DFT results

rev-vdW-DF2 predicts that the band of the torsion of OH bonded to Si (one mode per cell) at the reacting site before the step O-HfBr3* + H2S → O-HfBr2(SH)* + HBr (earlier: HfBr4 binds at O-H and loses Br as HBr) on α-cristobalite SiO2(101) with 4.9 single silanols per nm² (1.6 nm² cell) (remark: not checked against measurements) has an infrared intensity (per cell, field normal to the surface) of 0.6 km/mol.